{"compound": "an As dangling bond (backed by one Al, one Ga and one In) near the interface of Al2O3 on As-terminated In0.5Ga0.5As(001)", "system": "1.0 Å into the In0.5Ga0.5As from interface 2, the lower As-terminated (001) face of In0.5Ga0.5As against Al2O3, total charge 0, reaction: As-H + HF → As-F + H2", "method": "HISS", "remark": "one path at one site in one model; an end point may not be fully relaxed; more than one step, with one saddle converged; the path dips below its start; not checked against measurements", "forward activation energy [eV]": 1.06}
{"compound": "an adlayer of N(CH3)3 on Mo(110)", "system": "1.12 nm² cell", "method": "RPBE//rev-vdW-DF2", "ΔE_ads per adsorbate (mean, 0.9 nm^-2, negative = exothermic) [eV]": -0.13, "ΔE_ads per adsorbate (mean, 1.8 nm^-2, negative = exothermic) [eV]": -0.04, "ΔE_ads per adsorbate (mean, 2.7 nm^-2, negative = exothermic) [eV]": 0.19, "ΔE_ads per adsorbate (mean, 3.6 nm^-2, negative = exothermic) [eV]": 0.49}
{"compound": "gas-phase dissociative electron attachment e⁻ + SnCl(OMe) → SnCl⁻ + OCH3", "method": "CCSD(T)//ωB97X-D3(BJ)", "remark": "not checked against measurements", "0 K thermochemical threshold energy [eV]": 2.17}
{"compound": "dissociative attachment (e + CrBr → Cr + Br⁻, gas phase)", "method": "r2SCAN-D4//ωB97X-D3(BJ)", "remark": "not checked against measurements", "0 K thermochemical threshold energy [eV]": -0.05}
{"compound": "one Co atom on free-standing monolayer 1H-MoSe2 with a vacancy of one Mo and all its six Se neighbours", "method": "r2SCAN+rVV10", "remark": "not checked against measurements; the empty opening is metastable; the atom falls into the opening, which then holds it; a hop in from further out wasn't calculated; leaving the opening costs more", "energy barrier for passing through the monolayer from the landing site [eV]": 0.00}
{"compound": "β-ZrF4(100) bearing one additional ZrF4 unit", "system": "reaction Zr(NMe2)2* + 2 F* → ZrF2(NMe2)2(g) at the added Zr atom (originally bonded to 6 F), in-plane supercell area: 1.54 nm2", "method": "ωB97M-V//r2SCAN+rVV10", "remark": "not checked against measurements; a state may be metastable", "E_des(etch product) [eV]": 2.57}
{"compound": "a free-standing (210) film of 26 cation layers cut from rock salt (Fm-3m) MgO", "system": "bare", "method": "one-shot HSE06 on r2SCAN+rVV10 orbitals and geometries", "remark": "this method missed its lab check; the k-mesh can miss a band edge", "depth of the bulk valence band maximum below the average of the two surface vacuum levels [eV]": 6.41}
{"compound": "the gas-phase dissociative electron attachment e⁻ + AlMe → Al + CH3⁻", "method": "r2SCAN-D4//ωB97X-D3(BJ)", "remark": "not checked against measurements", "0 K thermochemical threshold energy [eV]": 2.93}
{"compound": "amorphous WO3 surface bearing 4.1 OH groups per square nanometer, a model of the native oxide on W metal", "system": "reaction O-H* + MoCl5 → O-MoCl4* + HCl at a full inhibitor layer of butanethiol (bound by BuSH + OH* → C4H9S* + H2O; 4.1 per nm²), less one molecule per cell,, A = 1.46 nm², P = 10 Pa", "method": "transition-state theory on rev-vdW-DF2//r2SCAN+rVV10", "remark": "not checked against measurements; a structure isn't fully relaxed; from a constrained structure, not a true saddle; one patch of a glass that a learned potential made; the constraint may raise the top; the true top may be higher; with estimated vibrations", "log10 of net reaction events per site per second at 250 °C, disregarding competing reactions": -7.3, "log10 of net reaction events per site per second at 400 °C, disregarding competing reactions": -5.8, "log10 of net reaction events per site per second at 550 °C, disregarding competing reactions": -4.7}
{"compound": "C", "space_group": "Fd-3m", "system": "Mn on C's site, in its lowest form at each charge", "method": "DD-r2SCAN", "defect relaxation volume in charge state -1 at EF = E_VBM [Å^3]": 9.0, "relaxation volume for q = -1, EF at the CBM [Å^3]": 8.1, "biaxial strain coefficient of the formation energy ((001) plane, tensile strain positive) in charge state -1, Fermi energy at the valence-band maximum [meV/%]": -472, "strain derivative of the defect formation energy under uniaxial tension along [110], charge state -1, Fermi level at the VBM [meV/%]": -233}
{"compound": "gaseous BiMe2", "system": "name: dimethylbismuth", "method": "PBE0-D3(BJ)//ωB97X-D3(BJ)", "remark": "not checked against measurements", "vertical ionization energy [eV]": 7.20, "EA_vert [eV]": 0.73, "adiabatic electron affinity (EA_a) [eV]": 0.84, "VDE (anion) [eV]": 0.83}
{"compound": "a free-standing (11-20) film of 10 cation layers cut from wurtzite (P63mc) AlN", "system": "with 1 HCl taken up on each face per 27 Å² cell", "method": "r2SCAN+rVV10", "remark": "not checked against measurements; sensitive to the arrangement of H; the k-mesh can miss a band edge", "E_vac − E_VBM averaged over both surfaces [eV]": 7.07, "E_vac − E_CBM averaged over both faces [eV]": 3.62, "theoretical Eg (counting any surface states) [eV]": 3.45}
{"compound": "SiBr3I adsorbed on C54-TiSi2(111) with Si termination", "method": "RPBE//rev-vdW-DF2", "remark": "the same calculation in rev-vdW-DF2 missed its lab check", "Ead (negative = bound) [eV]": 0.37, "E_f (vs. HBr(g), SiH4(g), HI(g), H2(g)) [eV]": -2.18}
{"compound": "gas-phase dissociative ionization e⁻ + SiMe2(OMe) → SiMe2⁺ + OCH3 + 2 e⁻", "method": "B2GP-PLYP-D3(BJ)//ωB97X-D3(BJ)", "remark": "not checked against measurements", "0 K thermochemical threshold energy [eV]": 11.46}
{"compound": "Rh", "space_group": "Fm-3m", "system": "[010]-oriented step edge on the (100) face, unreconstructed, monatomic step, from vicinal (401), terrace width 7.5 Å", "method": "RPBE on rescaled PBEsol geometries", "remark": "such dipoles came out smaller than the few measured ones", "step dipole per period along the edge (positive values lower the work function) [D]": 0.214}
{"compound": "monoclinic ZrO2", "space_group": "P21/c", "system": "La_Zr, charge 0, spin 1/2, about C1 symmetry, nucleus: Zr with 7 O at 2.03 to 2.47 Å, 2.05 Å from the atom with the most spin", "method": "HSE06", "remark": "a lower, rearranged state exists; the isotropic part is numerically unsure by about 3 MHz; the isotropic part lacks core polarization", "A(⁹¹Zr) principal value (smallest in magnitude) [MHz]": 12.6, "⁹¹Zr principal hyperfine coupling constant of intermediate magnitude [MHz]": 14.0, "⁹¹Zr principal hyperfine coupling constant of largest magnitude [MHz]": 15.8}
{"compound": "CH3CHCHC(CH3)O adsorbed on Al/Ir-terminated IrAl(110)", "method": "rev-vdW-DF2", "change in zero-point vibrational energy (ZPVE) upon adsorption [eV]": 0.04, "Bader net charge Q_ads [e]": -0.85, "adsorption-induced work function change at a coverage of one adsorbate per 1.02 nm² [eV]": -0.59, "harmonic ν_max of the adsorbate [cm⁻¹]": 3037}
{"compound": "OH/H2O-terminated GaN(0001) (3:1 ratio, all surface Ga atoms capped)", "system": "band of the O-H stretch of hydrogen-bonded OH2 bonded to Ga (the highest in wavenumber of 5 such; one mode per cell), slab model with a cell area of 1.0 nm²", "method": "PBEsol", "remark": "the slab has an unscreened polarization field", "band position (harmonic approximation) [cm⁻¹]": 2814}
{"compound": "HCl + GeH3(OH) → H2O + GeH3Cl (in water)", "system": "1 mol dm⁻³ in pure water, undissociated forms, no explicit solvent", "method": "r2SCAN-D4/SMD//B3LYP-D4", "remark": "checked against only a few measurements", "ΔG at 25 °C [kJ/mol]": -48.7}
{"compound": "Sr3Zr2O7 in the Ruddlesden-Popper structure", "system": "(001) film at 0% biaxial strain, space group Cmc21, the ideal Ruddlesden-Popper cell's axes a ≤ b", "method": "r2SCAN+rVV10", "remark": "this method missed its lab check; r2SCAN+rVV10 missed a lab check of how strain shifts anatase's soft mode", "soft-mode wavenumber along a [cm⁻¹]": 134, "soft-mode frequency along the b axis [cm⁻¹]": 134, "frequency of the c-polarised soft phonon [cm⁻¹]": 158, "ratio of the soft-mode dielectric strength to the ionic permittivity along a": 0.21, "soft-mode dielectric strength normalised to the sum over all polar phonons (E ∥ b)": 0.21, "proportion of the ionic dielectric response along c arising from the soft phonon": 0.14}
{"compound": "bulk SnO2 (P42/mnm) in which Ta substitutes for 4.17 mol% of the Sn (dopant density 1.1×10²¹ cm⁻³)", "system": "neutral dopants in a periodic supercell, undoped r2SCAN lattice parameters, without SOC", "method": "LAK on r2SCAN geometries", "remark": "the same calculation in HSE06 missed its lab check; the Fermi level is uncertain", "Fermi level relative to the valence band maximum [eV]": 3.510, "increase in the optical absorption threshold energy [eV]": 1.508}
{"compound": "clean Ru(0001) surface", "system": "reaction RuCpEt(CO)2 → Ru(C5H5)Et(CO)* + CO* (RuCpEt(CO)2 = dicarbonyl(cyclopentadienyl)(ethyl)ruthenium) at a full inhibitor layer of butanethiol (bound by BuSH → C4H9S* + ½ H2; 5.7 per nm²), less one molecule per cell,, 1.57 nm² periodic slab model", "method": "r2SCAN+rVV10", "remark": "not checked against measurements; the inhibitors move aside, over an unknown barrier", "energy of the adsorbed products relative to the separated reactants [eV]": -0.68}
{"compound": "bare α-Al2O3(0001) slab", "system": "ordered monolayer of the phosphonic acid C12H27O3P (R-PO(OH)2 → RPO3H* + H*, R = dodecyl, H* on a surface anion), areal density 2.56 nm⁻², 1-molecule supercell", "method": "BEEF-vdW on rev-vdW-DF2 geometries", "remark": "not checked against measurements; protons moved, so the layer isn't quite the equation's product; includes a rearrangement of the surface", "average reaction energy per adsorbate (uncoated surface and gas as reference, negative = favourable) [eV]": -4.67}
{"compound": "Hf-O bond-breaking reaction in wet etching of Hf silicate by aqueous HF (cluster model Hf(OH)3-OSi(OH)3)", "system": "1 M etchant, 3 more waters treated explicitly, bond from the metal to the incoming group forms first", "method": "B3LYP-D4/C-PCM", "remark": "this method missed its lab check; the metal has fewer neighbors than in many solids, so may react far more easily than its film; the metal may hold too few waters; ωB97M-V's barriers on metals are below measured ones; forms with a further bridge, which can be much lower, were left out", "rise in G at 25 °C evaluated between the same two points as the ωB97M-V barrier [kJ/mol]": 54.7}
{"compound": "(101) symmetric tilt grain boundary about the [010] axis in θ-CuAl2, with Ti replacing Cu", "system": "1.08 at/nm² of solute", "method": "r2SCAN + Landauer transport", "remark": "this method missed its lab check on pure metals' clean boundaries; a lower structure of the clean boundary exists; may not be converged", "solute-induced increase in specific grain boundary resistance [fΩ m²]": 0.19, "AR [fΩ m²]": 0.859, "electron reflection coefficient R (mean) [%]": 45.6, "areal Landauer conductance [×10¹⁵ S/m²]": 0.5312}
{"compound": "β-Si3N4(0001) surface with 6.0 NH2 and 6.0 NH groups per nm²", "system": "N atom (in C6H20N4Ta; bonded to 2 H and Ta; accepting an H bond from N) of the adsorbed product of the step N-Ta(NMe2)4* + NH3 → N-Ta(NH2)(NMe2)3* + HNMe2 (earlier: Ta(NMe2)5 binds at N-H and loses NMe2 as HNMe2), surface coverage 0.67 nm⁻²", "method": "HSE06 ΔSCF on r2SCAN+rVV10 geometries", "remark": "its lab check passed, but had no case like this; the product may have lower forms", "N 1s XPS binding energy referred to the vacuum level of the surface before adsorption and calibrated to a single measured peak [eV]": 401.91, "ΔBE(N 1s) vs. the substrate peak [eV]": 1.48}
{"compound": "gaseous AlH2(SiH3)", "system": "name: dihydrido(silyl)aluminium", "method": "ωB97M-V//ωB97X-D3(BJ)", "contribution of aluminum 3p atomic orbitals to the molecular orbital holding the excess electron in the relaxed anion [%]": 73, "contribution of aluminum 3s atomic orbitals to the molecular orbital holding the excess electron in the relaxed anion [%]": 10, "contribution of hydrogen 1s atomic orbitals to the molecular orbital holding the excess electron in the relaxed anion [%]": 7, "share of the attached electron's orbital in the relaxed anion not accounted for by the isolated atoms' occupied shells [%]": 5, "root-mean-square (RMS) radius of the orbital occupied by the extra electron in the geometry-optimized anion [Å]": 2.2}
{"compound": "Al", "space_group": "Fm-3m", "system": "freestanding (111) thin film (t = 1.15 nm), slab of 5 atomic layers, ordered N adlayer (7.3 atoms/nm²) on the top surface, 300 K, transport along [1-21]", "method": "r2SCAN", "remark": "not checked against measurements", "width-normalized ballistic conductance at ΔEF = -0.2 eV [G₀/nm]": 10.9, "width-normalized ballistic conductance at ΔEF = -0.1 eV [G₀/nm]": 12.5, "width-normalized ballistic conductance at ΔEF = +0.1 eV [G₀/nm]": 12.4, "width-normalized ballistic conductance at ΔEF = +0.2 eV [G₀/nm]": 11.3}
{"compound": "dissociation of adsorbed SiCl2I2 into adsorbed SiClI2 and Cl on Mo/Si-terminated tetragonal MoSi2(110)", "method": "r2SCAN+rVV10//rev-vdW-DF2", "remark": "not checked against measurements", "ΔE_rxn (species adsorbed separately) [eV]": -0.75}
{"compound": "gas-phase dissociative electron attachment e⁻ + HfF4(PMe3) → HfF3(PMe3) + F⁻", "method": "ωB97M-V//ωB97X-D3(BJ)", "remark": "not checked against measurements", "0 K thermochemical threshold energy [eV]": 3.66}
{"compound": "amorphous multicomponent oxide with In, Ga and Zn cations in a mole ratio of 2:1:1", "system": "O atom (bonded to 3 In and 1 Zn; 3.37 Å from the defect) at an O vacancy (charge 0; the missing O was bonded to 1 In, 1 Ga and 2 Zn; nearest metals In at 1.5 Å, Ga at 1.8 Å, Zn at 1.8 Å, Zn at 2.8 Å and Ga at 3.7 Å)", "method": "r2SCAN", "remark": "such values missed their lab check; a learned potential made the glass", "¹⁷O NMR quadrupolar coupling parameter C_Q [MHz]": 1.85, "quadrupolar asymmetry parameter ηQ": 0.64}
{"compound": "h-BN-like ZnO with 16.7% Mg substitution on the cation sublattice, layers constrained to be planar", "system": "on a wurtzite-phase (0001) template at -3% epitaxial strain, single quasirandom Zn40Mg8O48 supercell", "method": "HSE06 on r2SCAN+rVV10 geometries", "remark": "this method missed its lab check", "theoretical Eg (counting any defect levels) [eV]": 2.75}